Within r2SCAN, Ag5Au2Ga2 (C2/m) is found to have a density of states at the Fermi energy of 0.29 per eV per atom.
EuMgZn (P-62m) was studied in r2SCAN, where its nearest-neighbour bond length d(Mg–Zn) equals 2.91 Å and its nearest-neighbour bond length d(Eu–Zn) equals 3.15 Å.
CuSn3As4 (Pmn21) was studied in r²SCAN+rVV10, where its calculated band-gap energy equals 0.0 eV.
Within HSE06, Cu2MoTe4 (I-42m) is found to have a calculated band-gap energy of 0.8 eV.